DFT results

r2SCAN+rVV10 gives a trigonal Na$_2$MgSc$_2$Te$_5$(0001) slab (space group P3m1, no. 156) a specific surface energy of 0.51 J/m^2.